[DFT-PBEsol] B4P2AsSb (space group P-4m2, tetragonal) (remark: doubtful): mean electronic relative permittivity = 10.38, long-wavelength refractive index (mean over directions) = 3.223
[DFT-PBEsol] MgZn5GeO8 (space group Immm): mean electronic relative permittivity = 4.456, long-wavelength refractive index (mean over directions) = 2.111
[DFT-r2SCAN] K2Li2MgZnTe4 (space group Cm, monoclinic): mean electronic relative permittivity = 4.882, long-wavelength refractive index (mean over directions) = 2.209
[DFT-PBEsol] MgCd3SeTe3 (space group Pmm2, orthorhombic), +2% uniaxial strain parallel to [010] (remark: doubtful): mean electronic relative permittivity = 7.825, long-wavelength refractive index (mean over directions) = 2.797
[DFT-r2SCAN] CsYMgSe3 (space group Cmcm, orthorhombic): mean electronic relative permittivity = 4.492, long-wavelength refractive index (mean over directions) = 2.119
[DFT-PBEsol] zinc telluride (space group F-43m, cubic), +1.5% shear deformation between [110] and [001] (remark: doubtful): mean electronic relative permittivity = 9.118, long-wavelength refractive index (mean over directions) = 3.020; vs expt.: unstrained ZnTe (F-43m): electronic permittivity 7.28 (300 K); unstrained ZnTe (cubic, point group -43m, F-43m): refractive index 2.93 (single crystal, at 690 nm)
[DFT-r2SCAN] CaBiO3 (space group R3): mean electronic relative permittivity = 4.715, long-wavelength refractive index (mean over directions) = 2.171, birefringence (extraordinary less ordinary index) = 0.013
[DFT-PBEsol] NaInO2 (space group I-42d) (remark: doubtful: it relaxed to a cell whose proportions differ from the given one's by over 8%): mean electronic relative permittivity = 3.800, long-wavelength refractive index (mean over directions) = 1.949
[r2SCAN+D3(BJ)-ATM] Sc2ZnGeO6 (space group R3, rhombohedral), +5.4% shear deformation between [11-20] and [1-100]: mean electronic relative permittivity = 4.289, long-wavelength refractive index (mean over directions) = 2.071
[DFT-PBEsol] indium sulfide (space group C2/m, monoclinic), (001)-plane biaxial strain: +3% (remark: doubtful): mean electronic relative permittivity = 8.340, long-wavelength refractive index (mean over directions) = 2.888; vs expt.: In2S3 (β, I41/amd): electronic permittivity 6.5 (300 K, n-type); In2S3 (γ, P-3m1): refractive index 3.06 (300 K, As-doped)
[N12] TlInSe2O6F2 (space group Pm, monoclinic): mean electronic relative permittivity = 3.542, long-wavelength refractive index (mean over directions) = 1.882
[DFT-PBEsol] Sr3Al2As4 (space group C2/c, monoclinic) (remark: doubtful): mean electronic relative permittivity = 9.605, long-wavelength refractive index (mean over directions) = 3.099
[DFT-r2SCAN] VAsO5 (space group P4/nmm): mean electronic relative permittivity = 4.047, long-wavelength refractive index (mean over directions) = 2.012, birefringence (extraordinary less ordinary index) = -0.466
[HLE16] zinc hexafluorozirconate (space group R-3, rhombohedral): mean electronic relative permittivity = 1.925, long-wavelength refractive index (mean over directions) = 1.388, birefringence (extraordinary less ordinary index) = 0.000
[r2SCAN+D3(BJ)-ATM] Cd3Zn2S3Se2 (space group R3m, rhombohedral): mean electronic relative permittivity = 5.880, long-wavelength refractive index (mean over directions) = 2.425
[DFT-r2SCAN] magnesium orthosilicate (space group P-3m1, trigonal): mean electronic relative permittivity = 2.710, long-wavelength refractive index (mean over directions) = 1.646, birefringence (extraordinary less ordinary index) = 0.025; vs expt.: Mg2SiO4 (forsterite, Pnma): size of the birefringence 0.035 (at 589 nm); Mg2SiO4 (olivine): refractive index 1.651 (at 589 nm, mean index)
[DFT-r2SCAN] LaYO2H2 (space group P-4m2, tetragonal), (1+1) SL: mean electronic relative permittivity = 4.488, long-wavelength refractive index (mean over directions) = 2.119, birefringence (extraordinary less ordinary index) = 0.002
[DFT-r2SCAN] CsKAuCl (space group R3m, rhombohedral): mean electronic relative permittivity = 3.036, long-wavelength refractive index (mean over directions) = 1.742, birefringence (extraordinary less ordinary index) = -0.055
[DFT-PBEsol] InAl3As4 (space group Cm) (remark: doubtful): mean electronic relative permittivity = 10.53, long-wavelength refractive index (mean over directions) = 3.245
[SG4] FrGaO2 (space group I-42d, tetragonal), -3.6% biaxial strain parallel to (001), zero out-of-plane strain: mean electronic relative permittivity = 3.892, long-wavelength refractive index (mean over directions) = 1.973, birefringence (extraordinary less ordinary index) = -0.012
[EV93] RbH2I (space group Pmmn, orthorhombic), using the CsH2I cell parameters: mean electronic relative permittivity = 2.427, long-wavelength refractive index (mean over directions) = 1.558
[DFT-PBEsol] CdSiGeO5 (space group C2/c, monoclinic): mean electronic relative permittivity = 4.047, long-wavelength refractive index (mean over directions) = 2.012
[DFT-PBEsol] CsNa2CuS2 (space group I4/mmm, tetragonal): mean electronic relative permittivity = 3.861, long-wavelength refractive index (mean over directions) = 1.965, birefringence (extraordinary less ordinary index) = 0.168
[HLE16] CsLiZnTe2 (space group I-4m2, tetragonal): mean electronic relative permittivity = 4.502, long-wavelength refractive index (mean over directions) = 2.122